1. otherwise H-covered Si(110), reaction SiCl4(g) → SiCl3* + Cl* (dissociative adsorption) at two top atoms that surface each other across a trough (bare Si and bare Si), 1.25 nm² cell: r2SCAN+rVV10 (remark: not checked against measurements) adsorption energy before reaction (negative if bound) -0.32 eV, reaction energy (from the separated reactants to the product) -2.21 eV
2. α-cristobalite SiO2(101) terminated by 4.9 non-geminal single silanol groups per nm², reaction O-SiH2(NHtBu)* + H → O-SiH2* + tBuNH2 (ligand's removal by a hydrogen atom; following O-H* + SiH2(NHtBu)2 → O-SiH2(NHtBu)* + tBuNH2; the grafted Si is bonded to one O of the surface), 1.63 nm² cell: rev-vdW-DF2//r2SCAN+rVV10 (remark: not checked against measurements) adsorption energy before reaction (negative if bound) -0.07 eV, reaction energy (from the separated reactants to the separated products) 0.36 eV, reaction energy (from the separated reactants to the separated products, at the best site found) 0.28 eV